Calculated properties

Sn-substituted Hf0.5Zr0.5O2 (monoclinic, P21/c) with a Sn cation fraction of 6.25%, clamped to the polar phase's (111) plane at +2% biaxial strain, in its own lowest orientation, one quasi-random Hf15Zr15Sn2O64 cell by r2SCAN meta-GGA (remark: not checked against measurements) → ε_r^S (static, mean) 19.8, static relative permittivity perpendicular to the film plane, strain held fixed, long axis inclined about 55° and twofold axis about 55° to the normal, the normal within the obtuse monoclinic angle 20.5, tr(ε_∞)/3 4.83, smallest principal component of the clamped static dielectric tensor 16.6, middle eigenvalue of the static dielectric tensor at fixed strain 20.9, highest principal static relative permittivity at constant strain 22.0
regular near-interface Si–Si bond in SiO2/Si0.75Ge0.25(001) (Si0.75Ge0.25 pseudomorphic to Si), 1.5 Å into the Si0.75Ge0.25 from interface 1, total charge 0, reaction: Si-Si + H2 → Si-H + H-Si by RPBE + transition-state theory with a kT/h prefactor (remark: one path at one site in one model; not checked against measurements) → log10(k_forward [s⁻¹]), ZPE included, at 125 °C 1.4, log10(k_forward [s⁻¹]), ZPE included, at 400 °C 6.3, log10 of the ZPE-corrected reverse rate constant in s⁻¹ at 125 °C -1.2, log10 of the ZPE-corrected reverse rate constant in s⁻¹ at 400 °C 4.8
ScF3(100) (6-fold coordinated site), reaction Sc(NH3)2* + 3 F* → Sc vacancy + ScF3(NH3)2(g) at a top Sc atom (originally bonded to 6 F), 1.62 nm² cell by rev-vdW-DF2//r²SCAN+rVV10 (remark: not checked against measurements; a state may be metastable; includes a rearrangement of the surface; the vacancy's form may be peculiar to r2SCAN+rVV10) → etch product desorption energy 3.53 eV
monoclinic ZrO2 [#14], silicon-for-zirconium substitution, neutral, Si relaxed off the site by r2SCAN meta-GGA → Si self-force constant along the softest principal axis 25.9 eV/Å², on-site IFC of Si (intermediate axis) 37.3 eV/Å², maximum principal value of the onsite force-constant tensor Φ_ii of the silicon atom 40.2 eV/Å²
amorphous InGaZnO4 (a-InGaZnO4), 12 non-hydroxyl O atoms (those within 4 Å of the defect) at interstitial H (charge +1; as a hydroxyl; nearest metals Ga at 2.3 Å, In at 2.5 Å, Zn at 2.5 Å, In at 2.8 Å and In at 3.4 Å) by r2SCAN meta-GGA (remark: not checked against measurements; a learned potential made the glass; includes a lasting rearrangement of the glass; without the cell's charged background, about 0.2 eV higher per unit of positive charge) → mean initial-state ΔE_B(O 1s) relative to the same atoms with no defect -0.15 eV
amorphous CaMgSi2O6, one N2 molecule, at one cell's bottleneck, in a ring of 2 Ca, 1 Mg, 3 Si and 6 O atoms, centred 1.46 Å from the nearest atom of the undisturbed glass, closest contact N to O 2.38 Å by r²SCAN+rVV10 (remark: not checked against measurements; a learned potential made the glass; bonds of the glass change; a lower path may be missing) → activation energy for permeation, from the gas phase to the top of the easiest path through the glass 2.91 eV, bottleneck energy of the easiest diffusion path through the glass, relative to the most stable site 2.30 eV, zero-point vibrational energy correction to the permeation barrier height 0.06 eV
Hf at the Σ13 (320)[001] symmetric tilt grain boundary in fcc Cu, one solute atom per 0.69 nm² by r2SCAN meta-GGA (remark: not checked against measurements) → E_seg^FS (substitutional site in bulk Cu → most stable site on either fracture surface, negative = bound) -0.32 eV
amorphous phase of In-Ga-Zn-O with 1:4:1 cation stoichiometry, In atom (bonded to 6 O; to 5 O without the defect; 3.54 Å from the defect) at interstitial H (charge -1; as H on metal; nearest metals In at 1.8 Å, In at 3.0 Å, Ga at 3.1 Å, Ga at 3.2 Å and Ga at 3.2 Å) by r2SCAN meta-GGA (remark: not checked against measurements; a learned potential made the glass; usually not the lowest form at this charge; includes a lasting rearrangement of the glass; without the cell's charged background, about 0.2 eV higher per unit of positive charge; with the core hole its sign may differ) → In 1s XPS binding energy shift (initial-state approximation) referenced to the mean of all In sites in the defect-free film 0.09 eV, defect-induced initial-state shift in the In 1s binding energy of the same atom -0.12 eV
reaction Ni(dmap)2* → Ni(CH3N(CH3)CHCH(CH3)O)(dmap)* + H* on Ni/Si-terminated NiSi(111) precovered with 3.9 CH3 per nm², 1.54 nm² cell, dmap: 1-dimethylamino-2-propoxide by RPBE//rev-vdW-DF2 (remark: the layer rearranges into a higher form than its reference, and a lower one may exist) → transition-state energy relative to the gas-phase reactant 2.23 eV
one In atom on free-standing monolayer 1H-WSe2 with two neighbouring Se vacancies in the upper face by RPBE on r²SCAN+rVV10 geometries (remark: the same calculation in r2SCAN+rVV10 missed its lab check) → ΔE_min (ref. adatom on pristine sheet) -1.10 eV
reaction Al(CH3CH(CH2)CH3)3* → Al(CH3CH(CH2)CH3)2* + CH3CH(CH2)CH3* on Al/Ni-terminated NiAl(110) precovered with 3.0 (EtCp) per nm², 1.64 nm² cell by r²SCAN+rVV10//rev-vdW-DF2 (remark: the same calculation in rev-vdW-DF2 missed its lab check on clean surfaces' barriers; only an estimate, as no saddle converged; it binds differently on the clean surface) → ΔΔE_TS (covered − clean, each vs. gas phase) 3.42 eV
pair of neutral Re and Tl atoms in vacuum, lowest electronic state found, classical scattering by the repulsive part of the potential, by centre-of-mass energy by scalar-relativistic PBE0 (remark: not checked against measurements) → momentum-transfer cross section at 100 eV 5.95 Å², momentum-transfer cross section at 300 eV 3.88 Å², momentum-transfer cross section at 1000 eV 2.29 Å², momentum-transfer cross section at 3000 eV 1.34 Å²
amorphous In-Ga-O with In:Ga = 1:1, Ga atom (with a share of the trapped electrons; neighbours O at 1.91, 1.95 and 2.02 Å; nearest metal In at 2.67 Å; 4.46 Å from the defect) at interstitial H (charge -1; as a hydroxyl; nearest metals Ga at 2.3 Å, Ga at 2.5 Å, In at 2.5 Å, In at 3.2 Å and In at 3.2 Å) by HSE06 on r²SCAN geometries (remark: such values missed their lab check; a learned potential made the glass; metals trap two of the electrons, and in HSE06 such forms are almost never as stable as charge +1; includes a lasting rearrangement of the glass) → NQCC C_Q for Ga-71 -22.5 MHz, asymmetry parameter of the nuclear quadrupole interaction 0.86
amorphous phase of In-Ga-Zn-O with 1:3:2 cation stoichiometry, O atom (bonded to 1 Ga and 2 Zn; to 1 Ga and 3 Zn without the defect; 3.18 Å from the defect) at interstitial H (charge -1; as a hydroxyl; nearest metals Ga at 2.4 Å, Zn at 2.4 Å, In at 2.7 Å, Ga at 3.0 Å and Ga at 3.0 Å) by r2SCAN meta-GGA (remark: such values missed their lab check; a learned potential made the glass; metals trap two of the electrons, and in HSE06 such forms are almost never as stable as charge +1) → electric quadrupole coupling constant C_Q of the O-17 nucleus 3.73 MHz, asymmetry parameter of the nuclear quadrupole interaction 0.55
beryllium interstitial in amorphous MoN, relaxed from the largest voids, mean over sites by r2SCAN meta-GGA (remark: this method missed its lab check; a learned potential made the glass; single hops understate the barrier to diffusion) → minimum single-hop barrier 0.78 eV
aqueous cleavage of the Si-O bond of Si(CH3)2-O in the ring Si(CH3)2O(SiH2O) (a cluster model of a low-k organosilicate) by HF with H3O⁺, 3 further explicit waters, etchant at 1 mol/L, its parts already together, an alternative to the lowest path found, direct path with no adduct by r²SCAN-D4/SMD//B3LYP-D4 (remark: this method missed its lab check) → Gibbs free energy barrier at 25 °C (largest rise from the reactants or any preceding minimum) 42.3 kJ/mol
S in-diffusion at Rh(211) (stepped surface), 1.4 S atoms/nm², from its most stable site up to 2.15 Å deep to that 2.15 to 4.3 Å deep by rev-vdW-DF2 (remark: not checked against measurements; a host atom moved far off its site; the saddle leads to a state with a displaced host atom; not the effective barrier, as the route passes a lower minimum that would trap the atom) → transition-state energy relative to the initial state, excluding zero-point energy 2.32 eV
aqueous reaction between the OH⁻ anion and SiH(OH)2-H that breaks the Si–H bond, 3 further explicit waters, etchant at 1 mol/L, associative path by DLPNO-CCSD(T)/CBS//B3LYP-D4 plus ωB97M-V/SMD solvation (remark: this method missed its lab check; the change with temperature is unreliable) → common logarithm of the transition-state theory (TST) rate per bond per second in 1 molar etchant at 80 °C 4.8
single Al adatom at a densely packed step edge of Au(100) by r²SCAN+rVV10 → adatom energy at the step bottom relative to the terrace -0.079 eV
N2O* → N2* + O* step on an Ru(0001) slab with 3.1 Me-amd per nm² already adsorbed, 1.59 nm² cell, Me-amd: N,N'-dimethylacetamidinate by harmonic transition-state theory on rev-vdW-DF2 (remark: this method missed its lab check on clean surfaces' barriers; the saddle has no imaginary mode on a rigid slab; the saddle is mainly another motion than the bond's breaking) → log10 of the forward rate coefficient in s⁻¹ at 200 °C 10.5, log10 of the forward rate coefficient in s⁻¹ at 300 °C 10.9, log10 of the forward rate coefficient in s⁻¹ at 400 °C 11.2, base-10 logarithm of the per-site reverse rate constant in s⁻¹ at 300 °C and unit coverages -14.0, log10(reaction probability per collision from the gas) at 300 °C, site blocking by the layer ignored 0.0
cubic Sc2O3 [Ia-3], Mg on Sc's site next to a vacancy of O, charge +1, on the Sc site with 6 O at 2.08 to 2.16 Å, atom: O with 3 Sc at 2.06 to 2.14 Å and 1 Mg at 2.11 Å, 2.1 Å from the defect by r2SCAN meta-GGA → ground-state q_Bader(O) -1.44 e, Bader charge difference Δq of O (defective minus pristine crystal) -0.06 e
α-Al2O3 [R-3c], La on Al's site next to Mg on Al's site, charge 0, spin 1/2, about C1 symmetry, nucleus: Al with 6 O at 1.79 to 2.00 Å, 1.97 Å from the atom with the most spin by HSE06 hybrid DFT (remark: the isotropic part lacks core polarization) → ²⁷Al isotropic hyperfine coupling constant -14.4 MHz, axial part b of the aluminum-27 hyperfine interaction (A∥ = A_iso + 2b) 0.60 MHz
rhombohedral BaTiO3, antimony-for-barium substitution, in the growth that favours it most, with chemical potentials relative to the elements of 0 eV for Sb and -4.54 eV for Ba by r²SCAN with HSE06 band edges (remark: not checked against measurements) → defect formation energy ΔH_D,q (q = +3, E_F = E_V) -3.93 eV, defect formation energy ΔH_D,q (q = +2, E_F = E_V) -2.91 eV, defect formation energy ΔH_D,q (q = +1, E_F = E_V) -2.09 eV, defect formation energy E^f for a mid-gap Fermi level -0.11 eV
gas-phase reaction SnCp2 + H2O → SnCp(OH) + CpH by ωB97M-V//PBE0-D3(BJ) (remark: not checked against measurements) → reaction free energy at 298 K and 1 bar 16 kJ/mol, reaction free energy at 500 K and 1 bar 12 kJ/mol, reaction free energy at 700 K and 1 bar 7 kJ/mol